At the WC level, orthorhombic ordered TlGaSe0.5Te1.5 (space group Cmcm) (remark: doubtful: it includes the strain energy of another functional's geometry) shows a ΔE relative to the Fmm2 configuration of -1.459 meV per atom.

At the PET-OMat-S (machine-learned potential) level, orthorhombic Nb4C3N (space group Pmm2) shows a ΔE relative to the Fmm2 configuration of -1.314 meV per atom.